r2SCAN gives a single N-for-O substitution in a low-density model of amorphous InGaZnO4 at 5.24 g/cm³ (at an O site with original Zn–O bonds of 2.02 and 2.04 Å and In–O bonds of 2.22 and 2.23 Å) (remark: a learned potential made the glass; not checked against measurements, and a related check on crystals missed; a single hole may be bound too weakly; one site in one model; includes a lasting rearrangement of the glass) a donor level (+/0) below Ec of 0.74 eV and a donor level (+/0) above Ev of 0.82 eV.